DFT results

O-vacancy defect in an a-Ga-Zn-O film composition of Ga:Zn = 1:5 (atomic), average of 6 sites, O surrounded by 1 Ga + 2 Zn, Fermi level set to the CBM, referenced to ½O2 | HSE06 (remark: a learned potential made the glass; not checked against measurements) | formation energy (charge 0): 3.38 eV
F on O's site in amorphous In-Ga-Zn oxide (In:Ga:Zn = 10:1:1), at an O site originally bonded to In at 2.01 Å, In at 2.12 Å, In at 2.14 Å, Fermi level at the conduction band minimum, against ½F2 and ½O2 | r2SCAN (remark: a learned potential made the glass; not checked against measurements; one site in one model; in a larger cell the conduction band may take its electrons) | formation energy (charge -1): 0.34 eV